Calculated properties

When GaBN$_{2}$ (P-4m2) is calculated with MACE-MPA-0 (machine-learned potential), the min. optical phonon freq. at Γ (imag. as negative) is 317.0 cm-1. When Co$_{4}$NiCu (P-6) is calculated with PET-OMat-S (machine-learned potential), the min. optical phonon freq. at Γ (imag. as negative) is 146.7 cm-1.